Computed values

We ran r²SCAN+rVV10 on the band of the antisymmetric Mo-C stretch of C bonded to Mo and O (mixed with the skeletal bend at C bonded to Mo and O; skeletal bend at Mo bonded to five C and O; 3 modes per cell) at the reacting site after the step Mo(CO)6 → Mo(CO)5* + CO on α-cristobalite SiO2(101) with 4.9 single silanols per nm² (1.6 nm² cell) (remark: not checked against measurements; the product may have lower forms; less sure, as it couples to atoms that were held) and found that its infrared intensity per cell for polarization perpendicular to the surface is 2.2 km/mol.